Formula	Space group	Case	Functional	Remark	Result
cubic SiC (3C, F-43m) doped with 7.6×10²⁰ cm⁻³ O (1.56% of the Si sites)	-	periodic array of neutral dopants, at the undoped r2SCAN lattice, site symmetry mm2, no spin-orbit coupling	LAK on r2SCAN geometries	not checked against measurements	calculated mean in-gap impurity-band position ⟨E_IB⟩ − E_VBM (minority spin) 2.02 eV; calculated lower edge of the spin-down (minority) in-gap impurity band relative to E_V 1.75 eV; calculated minority-spin in-gap impurity band maximum above the valence band edge 2.13 eV; occupancy of the minority-spin in-gap impurity band 0.0 %; fraction of the minority-spin in-gap impurity band localized on O 9 %; contribution from the neighbours of O to the impurity band in the band gap (minority spin) 45 %
t-ZrO2 (101) slab in vacuum (P42/nmc, 6 cation layers)	-	indexed on a 3.6 × 3.6 × 5.2 Å cell, with 2 H2O taken up on each face, doped with 1 La for Zr and 1 interstitial H per 45 Å² cell, dopants in the outermost cation layer	r2SCAN+rVV10	not checked against measurements; includes a lasting rearrangement of the host; sensitive to the arrangement of H; the k-mesh can miss a band edge	IE (dopant-side face) 6.37 eV; IP (far surface) 6.89 eV; χ (dopant-side surface) 1.77 eV; χ (surface far from the dopants) 2.29 eV; calculated E_g (counting any surface states) 4.60 eV
intermediate species in the vapor-phase ligand exchange of YCl3 with AlH(CH3)2 producing YHCl2 and Al(CH3)2Cl	-	singlet, with both the old and the new bonds	ωB97X-D3(BJ)	-	scissile Y–Cl bond distance 2.57 angstrom; MBO(Y–Cl) for the bond broken during the reaction 0.63; scissile Al–H bond distance 1.71 angstrom; MBO(Al–H) for the bond broken during the reaction 0.45; Y-H bond distance (bond that forms during the reaction) 2.10 angstrom; Mayer bond order of the Y–H bond formed in the reaction 0.48
amorphous In-Ga-Zn oxide (In:Ga:Zn = 2:1:1)	-	Ga atom (bonded to 4 O; 3.36 Å from the defect) at interstitial H (charge -1; as a hydroxyl; nearest metals Zn at 2.6 Å, Ga at 2.7 Å, In at 2.7 Å, In at 2.7 Å and Zn at 3.1 Å)	r2SCAN meta-GGA	such values missed their lab check; a learned potential made the glass; it may ionize in a larger cell; metals trap two of the electrons, and in HSE06 such forms are almost never as stable as charge +1	gallium-71 quadrupolar coupling C_Q 16.0 MHz; η_Q 0.76
bare Ru(0001)	-	band of the antisymmetric C-H stretch of CH3 bonded to three Ru (2 modes per cell) at the reacting site after the step GaMe3 → GaMe2* + Me*, 1.0 nm² cell	r2SCAN+rVV10	such values missed their lab check in r2SCAN+rVV10; the product may have lower forms	minimum harmonic wavenumber among the band's modes 2828 1/cm; highest harmonic normal-mode frequency within the band 2860 1/cm
O substituting for As near the interface of Al2O3 with As-terminated In0.5Ga0.5As(001)	-	9.4 Å into the In0.5Ga0.5As from interface 2, the lower As-terminated (001) face of In0.5Ga0.5As against Al2O3, at a site bonded to 2 Ga + 2 In	HSE06 hybrid DFT	one site in one model; shallow levels aren't counted	charge state with the lowest formation energy at every Fermi level in the In0.5Ga0.5As gap 1 e
gas-phase conversion of BI2CH3 to BI3 via protonolysis by HI with release of CH4	-	-	transition-state theory with Eckart tunneling on PW6B95-D3(BJ)//ωB97X-D3(BJ)	the same calculation in ωB97M-V missed its lab check on rates	base-10 logarithm of the limiting high-pressure rate constant k_∞ in cm³ molecule⁻¹ s⁻¹ at 100 °C -29.8; base-10 logarithm of the limiting high-pressure rate constant k_∞ in cm³ molecule⁻¹ s⁻¹ at 200 °C -26.5; base-10 logarithm of the limiting high-pressure rate constant k_∞ in cm³ molecule⁻¹ s⁻¹ at 300 °C -24.3; base-10 logarithm of the limiting high-pressure rate constant k_∞ in cm³ molecule⁻¹ s⁻¹ at 400 °C -22.7
(101) surface of α-cristobalite SiO2 with a single-silanol density of 4.9 nm⁻²	-	O atom (in C5H13O2Si; bonded to C and Si; accepting an H bond from O; one of 2 alike) of the adsorbed product of the step O-H* + Si(nPr)(OMe)3 → O-Si(nPr)(OMe)2* + MeOH, coverage 0.61 per nm²	r2SCAN ΔSCF on r2SCAN+rVV10 geometries	not checked against measurements; the product may have lower forms	core-level O 1s binding-energy shift (relative to O bonded to C and Si in gaseous Si(nPr)(OMe)3) 0.55 eV
bare Rh(111) surface	-	surface Rh atom (bonded to 9 Rh, and to Cl and Si of the adsorbate; 0.1 Å above the adsorbate-free surface's top heavy atom) beside reacted SiHCl3 (split into Cl2Si (on Rh), H (on Rh) and Cl (on Rh)), coverage 1.01 per nm²	PBEsol ΔSCF on r2SCAN+rVV10 geometries	its lab check passed, but had no case like this; other products may be lower	Rh 3d5/2 binding energy (referenced to the Fermi level, calibrated to one measured line) 306.95 eV; rhodium 3d5/2 core-electron binding energy shift (ΔCEBE) from the same level in the substrate -0.27 eV
first transition state in the aqueous cleavage of the Hf-O bond of Hf(OSiH3)2(OH)-OSiH3 (a cluster model of a silicate of Hf) by F⁻	-	3 further explicit waters, etchant at 1 mol/L, a path on which the metal first binds the new group; at this point: Hf-F forms	B3LYP-D4/C-PCM	-	d(Hf–O) for the bond to the leaving group 2.040 angstrom; absolute value of the imaginary frequency 112 1/cm; length of the partially formed Hf-F bond 2.728 angstrom; forming bond–leaving group bond angle 136 deg
H-terminated Ge(110) (one H per top Ge atom) with 6.6 H per nm² replaced by Br	-	reaction H(surface) + HBr(g) → Br(surface) + H2(g), 1.36 nm² cell	HSE06//r2SCAN+rVV10	r2SCAN+rVV10 missed its lab check on metals	mean ΔE_rxn from zero up to this coverage -0.45 eV; ΔE_r averaged over the coverage interval starting at 4.4 nm⁻² and ending at this coverage -0.16 eV
InGaZnO4 (amorphous)	-	reaction In-O + HF → In-F + H-O of one molecule with one In-O bond, at one 2.15 Å bond picked as typical, with the attacked In bonded to 5 O, and the leaving O to 1 Ga, 1 Zn and 2 In at angles of 105°, 106° and 120° to the bond	r2SCAN on r2SCAN+rVV10 geometries	the same calculation in r2SCAN+rVV10 missed its lab check on reaction energies; a learned potential made the glass; other bonds change too; the search is unsure in glasses with a metal; the molecule falls apart with no barrier; the attacked bond doesn't fully break	energy of reaction from the separated gas molecule and glass, negative when energetically favored 0.27 eV
amorphous In-Ga-Zn oxide (In:Ga:Zn = 3:1:2)	-	In atom (bonded to 5 O; to 6 O without the defect; 2.45 Å from the defect) at an O vacancy (charge 0; the missing O was bonded to 3 In and 1 Ga; nearest metals In at 1.5 Å, Ga at 1.8 Å, In at 2.3 Å, In at 2.4 Å and Zn at 3.0 Å)	r2SCAN meta-GGA	such values missed their lab check, which had only other elements; a learned potential made the glass; it may ionize in a larger cell	C_Q(¹¹⁵In) -125 MHz; η_Q 0.73
amorphous 3:1:1 indium-gallium-zinc oxide	-	In atom (bonded to 6 O; 3.41 Å from the defect) at an O vacancy holding two H (charge 0; as two H on metals; the missing O was bonded to 3 In and 1 Zn; nearest metals In at 2.1 Å, In at 2.1 Å, Zn at 2.3 Å, In at 2.5 Å and Zn at 2.9 Å)	LAK on r2SCAN geometries	such values missed their lab check, which had only other elements; a learned potential made the glass	C_Q(¹¹⁵In) -131 MHz
fluorinated monoclinic ZrO2(-111), with 18.0 F per nm²	-	reaction Zr(OCH3)2* + 2 F* → Zr vacancy + ZrF2(OCH3)2(g) at a top Zr atom (originally bonded to 6 F; already out on the surface, 6.4 Å from its lattice site), in a rebuilt form of the surface, 1.33 nm² cell	HSE06-D3(BJ)//r2SCAN+rVV10	not checked against measurements; includes a rearrangement of the surface; the surface has many rebuilt forms, and lower ones may exist; the surface is metastable, as it has a lower form	desorption energy of the etching product 2.95 eV
In-Zn-O in the amorphous phase (In:Zn at. ratio 1:1)	-	In atom (with a share of the trapped electrons; neighbours O at 2.17, 2.18, 2.28, 2.31 and 2.44 Å; nearest metal In at 2.78 Å; 4.45 Å from the defect) at interstitial H (charge -1; as a hydroxyl; nearest metals In at 2.5 Å, In at 2.5 Å, In at 2.7 Å, Zn at 2.8 Å and In at 2.9 Å)	r2SCAN meta-GGA	not checked against measurements; a learned potential made the glass; it may ionize in a larger cell; metals trap two of the electrons, and in HSE06 such forms are almost never as stable as charge +1; without the cell's charged background, about 0.2 eV higher per unit of positive charge; with the core hole its sign may differ	initial-state In 1s core-level binding energy shift relative to the In average in the defect-free film 0.31 eV; In 1s binding energy shift in the initial-state approximation, relative to the same atom without the defect 0.08 eV
gaseous RuOBr	-	name: bromooxoruthenium	binary-encounter-Bethe (BEB) theory on G0W0 levels//ωB97X-D3(BJ)	not checked against measurements; a ground state's spin is unsure	maximum total ionisation cross section by electron impact 11.4 Å²; electron kinetic energy at the ionisation cross-section peak (E_peak) 74 eV
Mo(NH3)(PF3)5* dissociation to Mo(NH2)(PF3)5* and H* on the Mo/N termination of β-Mo2N(001)	-	-	RPBE//rev-vdW-DF2	-	barrier height from the adsorbed reactant to the transition state 0.98 eV
Ga interstitial in a-Y2O3	-	charge +1, Fermi level at mid-gap, mean over cells' lowest sites	r2SCAN meta-GGA	not checked against measurements; a learned potential made the glass; the glass settled further in some cells	E_sol (ref. bulk Ga) 0.13 eV; dissolution energy with respect to a free Ga atom -2.71 eV
(11-20) 180° domain wall in wurtzite Al0.583Lu0.417N	-	the armchair inversion boundary, one random arrangement of 240 sites	HSE06 on r2SCAN+rVV10 geometries	not checked against measurements	σ_DW 184 mJ/m²; average barrier to domain-wall displacement by one step with the wall constrained to stay planar 173 mJ/m²
hydroxylated monoclinic ZrO2(001), with 7.5 bridging OH per nm²	-	etch step *Zr + *OH + HI(g) → *Zr-I + H2O(g) (HI turning OH into H2O), 1.07 nm² cell	r2SCAN+rVV10	charges from the smooth valence density	Bader charge Q_B (reacting O, TS) -1.30 e; Bader charge Q_B (reacting I, TS) -0.18 e; Bader charge Q_B (reacting H, TS) 0.15 e
aqueous cleavage of the Si-Si bond of Si(OH)-Si at a corner of a ten-atom cage cut from silicon and capped with H, as on a (111) face (a cluster model of silicon) by water (helped by H3PO4)	-	3 further explicit waters, etchant at 1 mol/L, an alternative to the lowest path found, associative path	LC-ωPBE-D3(BJ)/SMD//B3LYP-D4	this method missed its lab check; the vibrations don't confirm a saddle	activation free energy at 25 °C (largest rise from the reactants or any earlier minimum) 128.8 kJ/mol
MgO	Fm-3m	B on Mg's site next to Ga on Mg's site, charge 0, Cs symmetry	RPBE at r2SCAN's lattice	-	average B–O bond length over 2 bonds to the defect B 1.389 angstrom
decomposition of surface-bound CH3CH2I to surface-bound CH2CH2I and H on Mo(110) with 5.3 coadsorbed I atoms per nm²	-	1.12 nm² cell	optB88-vdW//rev-vdW-DF2	the same calculation in rev-vdW-DF2 missed its lab check on clean surfaces' barriers; the layer rearranges into a higher form than its reference, and a lower one may exist; the barrier may be too high, as the path starts above the reactants' lowest state; the saddle is mainly another motion than the bond's breaking; further bonds break past the saddle	transition-state energy relative to the separately adsorbed products 0.09 eV